Calculated properties

Within r²SCAN, the neutral carbon self-interstitial (C_i) in Hf2ZrC3 in P-3m1 (cell size N_atoms = 24) is found to have a maximum change in position of a host atom of 0.306 Å.
Within GGA-PBEsol, neutral interstitial oxygen (O_i) in Li2CuSb in F-43m (cell size N_atoms = 32) is found to have a maximum change in position of a host atom of 0.483 Å.